First-principles data

We ran RPBE on rescaled r2SCAN geometries on a freestanding 1.12 nm thick membrane with (101) surface orientation, made of CuAl2 in I4/mcm (18-atomic-layer slab, both surfaces Al-terminated, unrelaxed spacing of 0.34 Å to the subsurface Cu layer, ordered N adlayer (4.3 atoms/nm²) on the top surface, T = 300 K, transport along [010]) (remark: not checked against measurements; partly reconstructed from the ideal cut; for the clean film: partly reconstructed from the ideal cut) and found that its ballistic conductance normalised by that of the bare film for the same transport direction is 0.762.